DFT results

RPBE run on SiO2 on Si(001), model 2, Si dangling bond (backed by three Si, a centre of the Pb family) near the interface, 1.2 Å into the Si from interface 2, total charge 0, reaction: Si-H + NH3 → Si-NH2 + H2 (remark: one path at one site in one model; the bonds that change differ from those named; the products have a lower arrangement; not checked against measurements) finished: final-state energy relative to the isolated neutral passivated site and gas-phase NH3 = 2.01 eV
r²SCAN+rVV10 run on near-interface Ge dangling bond with three O back-bonds at GeO2/Ge(001), 3.7 Å into the amorphous GeO2 from interface 2, total charge 0, reaction: Ge-H + NH3 → Ge-NH2 + H2 (remark: one path at one site in one model; the bonds that change differ from those named; the products have a lower arrangement; not checked against measurements) finished: final-state energy relative to the isolated neutral passivated site and gas-phase NH3 = 0.10 eV